Calculated properties

We ran HSE06 on an N dangling bond (backed by two Si) near the interface of SiO2 on Si3N4 (model 2) (1.2 Å into the a-Si$_{3}$N$_{4}$ from interface 2) (remark: one site in one model; this method missed its lab check; includes rebonding) and found that its vertical trap level E$_{T}$ − E$_{V}$(a-Si$_{3}$N$_{4}$) for charge 0 → -1 is 2.82 eV, its energy gained by relaxing the defect in charge state -1 from the geometry of charge state 0 is 1.26 eV, its vertical trap level E$_{T}$ − E$_{V}$(a-Si$_{3}$N$_{4}$) for charge -1 → 0 is -0.11 eV, its energy gained by relaxing the defect in charge state 0 from the geometry of charge state -1 is 1.67 eV and its 1D configuration coordinate offset ΔQ, charge states 0/-1 is 4.9 amu^½ Å.